Calculated properties

According to ωB97M-V without VV10//ωB97X-D3(BJ), gaseous InHEt (name: ethylhydridoindium) has a permanent dipole moment of 0.79 D. At the HSE06 on r2SCAN geometries level, an O atom (bonded to 1 In, 1 Ga and 2 Zn; 3.95 Å from the defect) at an O vacancy holding one H (charge -1; as H on metal; the missing O was bonded to 1 Ga and 2 Zn; nearest metals Zn at 1.3 Å, Zn at 1.6 Å, Ga at 1.7 Å, In at 3.1 Å and Zn at 3.5 Å) in InGaZnO4 (amorphous, low density, 5.24 g/cm³) (remark: such values missed their lab check; a learned potential made the glass; metals trap two of the electrons, and in HSE06 such forms are almost never as stable as charge +1) shows an oxygen-17 quadrupolar coupling C_Q of -4.01 MHz. According to HSE06 + Boltzmann transport with a constant mean free path, Y2Ir3Si5 (Ibam) (r2SCAN-relaxed structure, c < a < b) (remark: the same calculation in r2SCAN missed its lab check) has a 295 K Hall concentration (unsigned, from the mean Hall coefficient) of 2.65 ×10²² cm⁻³ and a μH(295 K) per nm of mean free path of 0.811 cm²/Vs. According to DD-r2SCAN, Au_{Mg} in rock-salt magnesia (lowest-energy configuration for each charge state) (remark: the spin is unsure; the supercell may bias an open shell's anisotropy; not checked against measurements) has a gradient of formation energy against tensile biaxial strain, (001) plane, charge +1, p-type limit (EF at VBM) of -113 meV/% and a ∂E_form/∂ε for [110] uniaxial loading with free lateral relaxation, tensile strain positive, charge +1, Fermi energy at the VBM of -53 meV/%. According to r²SCAN, Ba2Bi3 (Immm) (r2SCAN structure, axes a < b < c) (remark: without dispersion, so weakly bound layers or chains may lie too far apart) has a ballistic-limit conductance per cross-sectional area, current crossing the (001) plane of 0.0642 ×10¹⁵ S/m², a ballistic-limit conductance per cross-sectional area, current crossing the (100) plane of 0.213 ×10¹⁵ S/m², a ballistic-limit conductance per cross-sectional area, current crossing the (010) plane of 0.442 ×10¹⁵ S/m², a ballistic-limit conductance per cross-sectional area, current crossing the (110) plane of 0.307 ×10¹⁵ S/m², a ballistic-limit conductance per cross-sectional area, current crossing the (101) plane of 0.198 ×10¹⁵ S/m² and a ballistic-limit conductance per cross-sectional area, current crossing the (011) plane of 0.356 ×10¹⁵ S/m². At the rev-vdW-DF2 on r2SCAN+rVV10 geometries level, one Na atom on free-standing graphene with a divacancy whose 4 rim atoms are replaced by N and O in turn (remark: not checked against measurements; leaving the opening costs more) shows an energy barrier for passing through the monolayer from the landing site of 1.12 eV. At the r2SCAN+rVV10 level, the reaction MoO2Cl2 → MoO2Cl* + Cl* at a full inhibitor layer of (diethylamino)trimethylsilane (bound by SiMe3(NEt2) → C4H10N* + SiC3H9*; 1.3 per nm²), less one molecule per cell, on bare (110) face of molybdenum (slab cell with a surface area of 1.54 nm²) (remark: not checked against measurements) shows a ΔE_rxn (separated reactants → adsorbed products) of -5.83 eV. According to ωB97M-V//r2SCAN+rVV10, CpH adsorbed on α-cristobalite SiO2(101) with 4.9 single silanols per nm² (coverage 0.61 per nm², intact) (remark: the same calculation in r2SCAN+rVV10 missed its lab check) has an adsorption energy (negative if bound) of -0.55 eV. According to HSE06, the (H_{i} + O_{i}) complex in cubic indium sesquioxide (charge 0, spin 1/2, about C1 symmetry, nucleus: In with 6 O at 2.13 to 2.21 Å, 2.13 Å from the atom with the most spin) (remark: this charge is never the stable one; the isotropic part lacks core polarization) has a ¹¹⁵In hyperfine A-tensor eigenvalue with the smallest absolute value of -128 MHz, an A(¹¹⁵In) principal value (second largest in magnitude) of -132 MHz and a largest-magnitude principal value of the ¹¹⁵In hyperfine tensor of -134 MHz. According to PBEsol + defect scattering theory, Al_{Nb} in niobium metal (Nb) (Im-3m) has a residual resistivity per atomic percent in the dilute limit of 4.65 μΩ cm per at.%. At the transition-state theory on r2SCAN+rVV10 level, the reaction Si-O + H2 → Si-H + H-O of one molecule with one Si-O bond in amorphous organosilicate dielectric (SiCOH) with a CH2 bridge fraction of 0.25 (model composition Si32C16O48H32) (attack at the Si of one SiO4 unit, 1.63 Å bond taken as typical, leaving O shared by 2 Si with a bridging angle of 144°) (remark: not checked against measurements; the glass is a bond-switching model; no tunnelling or back reaction) shows a log₁₀ A (pre-exponential factor A in s⁻¹, with zero-point correction, 900 °C) of 8.7. According to PBE0-D3(BJ)//ωB97X-D3(BJ), the gas-phase dissociative ionization e⁻ + Zn(OMe) → Zn + OCH3⁺ (rearranged) + 2 e⁻ (remark: not checked against measurements) has a 0 K thermochemical threshold energy of 8.45 eV. At the rev-vdW-DF2 level, the fragmentation of the adsorbed Al(acac)Cl complex into surface-bound AlCl and acac species on NiAl(110) terminated by a layer of aluminum and nickel atoms (acac: acetylacetonate) (remark: this method missed its lab check) shows an intrinsic activation energy of the surface step, from the adsorbed reactant of 1.62 eV. According to r2SCAN ΔSCF on r2SCAN+rVV10 geometries, a surface Al atom (bonded to H and 3 O; 0.6 Å above the adsorbate-free surface's top heavy atom) beside reacted SiH3(NEt2) (split into C4H12NSi (on Al and O) and H (on Al)) on clean (0001)-oriented α-Al2O3 surface (θ = 0.73 nm⁻²) (remark: its lab check passed, but had no case like this; its calibration, in a metal, may not carry over; other products may be lower) has an Al 2p3/2 binding energy (referenced to the vacuum level of the adsorbate-free surface, calibrated to one measured line) of 78.17 eV. According to r2SCAN on HSE06 geometries, the (Ti_{Hf} + V_{O}) complex in monoclinic hafnium dioxide (P2_1/c) (charge 0, spin 1, on the O site with 3 Hf at a mean 2.08 Å, about C1 symmetry, nucleus: Hf with 6 O at 2.01 to 2.24 Å, 3.35 Å from the atom with the most spin) (remark: hardly checked against measurements for such a metal; the isotropic part lacks core polarization) has a ¹⁷⁷Hf Fermi contact hyperfine interaction of 23.9 MHz and a dipolar ¹⁷⁷Hf hyperfine coupling constant T (A∥ = a_iso + 2T) of 3.79 MHz. According to harmonic transition-state theory on r2SCAN+rVV10//rev-vdW-DF2, the reaction AlH(CH3)2* + CuCl* → AlH(CH3)2Cl* + Cu* on the Al-terminated θ-CuAl2(001) surface (remark: the same calculation in rev-vdW-DF2 missed its lab check on barriers; no saddle, as the path falls straight to the products) has a log10 of the forward rate constant in site⁻¹ s⁻¹ at 200 °C and unit coverages of 10.4, a log10 of the forward rate constant in site⁻¹ s⁻¹ at 300 °C and unit coverages of 10.6 and a log10 of the forward rate constant in site⁻¹ s⁻¹ at 400 °C and unit coverages of 10.8.